Calculated properties

formula, space group, theory, result
Ti8In, I4/mmm, r²SCAN, shortest Ti–Ti distance 2.82 Å; dNN(Ti–In) 2.95 Å
Ti3Co4Cu, R-3m, r²SCAN, net magnetization 0.00 Bohr magnetons per atom
Y2RhAuGa4, Amm2, r²SCAN, mean imaginary dielectric constant ε₂ due to interband transitions at wavelengths of 800 to 2500 nm 27
Ti2Mo4Ge3C3, C2/c, r²SCAN, ρλ along the worst axis 18.3 ×10⁻¹⁶ Ω m²
ZnTiSn(PO4)3, R3c, r²SCAN+U, formation enthalpy -2.44 eV atom⁻¹
GaZr2Te4, C2/m, r²SCAN+rVV10, calculated band gap 0.00 eV
3R-MoS2, R3m, GW (G₀W₀@r²SCAN), "calculated smallest direct band-gap energy Eg,dir 2.10 eV; quasiparticle residue at the top of the valence band 0.75; quasiparticle weight at the conduction band minimum 0.74; calculated E_gap with SO coupling 1.37 eV; calculated lowest direct bandgap including spin-orbit interaction 2.02 eV"
ScRh2Sn2, Pmmn, r²SCAN, DOS at EF 0.31 per eV per atom
LaZrTaN3, P21/m, r²SCAN, second-order elastic constant C44 146 GPa; second-order elastic constant C55 95.9 GPa; second-order elastic constant C66 119 GPa; second-order elastic constant C15 15.0 GPa; second-order elastic constant C25 -11.5 GPa; second-order elastic constant C35 4.8 GPa
RbAtF, I4/mmm, r²SCAN+rVV10 shifted to the HSE06 gap, long-wavelength index of refraction 1.94; optical permittivity ε_opt 3.76; 589 nm refractive index 2.06; Δn(λ → ∞) 0.553; optical anisotropy Δn (589 nm) 0.641; lowest photon energy with direct absorption coefficient α_dir ≥ 1 μm⁻¹ 2.06 eV
K2Hf2S5, C2/c, r²SCAN+rVV10, "hole effective mass at 15 degrees from the crystallographic a direction 1.7 m₀; m*h,b 2.8 m₀; effective mass of holes at 15° to the ab-plane normal 5.0 m₀"
Mg4RhPt, C2/m, r²SCAN, hyperbolic bandwidth 0.00 eV; mean imaginary dielectric constant ε₂ due to interband transitions at wavelengths of 800 to 2500 nm 35
RaCl2, Fm-3m, r²SCAN+rVV10, volume per atom 34.8 Å^3/atom
Cs3Rb3CdBr8, R-3m, r²SCAN+rVV10, ab-plane hole mass 32 m₀; mh* (∥ c) 21 m₀
Sc6Ir5Ga, Immm, r²SCAN, ρλ along the worst axis 39.8 ×10⁻¹⁶ Ω m²
Sc6ReO12, R-3, r²SCAN, bulk modulus K 179 GPa